First-principles data

At the r²SCAN + T-matrix and Boltzmann transport level, C-site Be (Be_C) in zinc-blende carborundum (1E20 defects/cm3 of charge +4, Be shifted off its lattice site (interstitial-like, adjacent vacancy), phonon scattering by carriers not included) (remark: this method missed its lab check on dopants that give free carriers; the defect's scattering is probably a little low; may not be converged in the phonon mesh) shows a decrease in the lattice contribution to the thermal conductivity at 300 K of 54 % and a 300 K thermal resistivity rise due to defects of 2.4 m K/kW.